aluminum nitride (AlN), Pt_Al center, charge +2, spin 1/2, about Cs symmetry, nucleus: Al with 4 N at 1.85 to 1.94 Å, 2.97 Å from the atom with the most spin, mean of 2 alike by r2SCAN on HSE06 geometries => ²⁷Al quadrupolar coupling constant 7.94 MHz, net unpaired spin inside the atomic Voronoi polyhedron 0.000 electrons
alpha-alumina [R-3c, No. 167], Y_Al-Zr_Al, charge -1, spin 1, about C1 symmetry, nucleus: Al with 6 O at 1.84 to 2.02 Å, 3.55 Å from the atom with the most spin by r2SCAN on HSE06 geometries => ²⁷Al quadrupolar coupling constant -7.19 MHz, net unpaired spin inside the atomic Voronoi polyhedron 0.004 electrons